formula; theory; remark; result
HfSeS on Mo0.25W0.75Se2; r2SCAN+rVV10 with HSE06 band edges; this method failed a lab check: barrier for holes; valence band offset E_v(bottom layer) − E_v(top layer) 0.765 eV
GdSi/Ge(100) contact; DFT-r2SCAN; -; interfacial energy σ -0.135 J m⁻²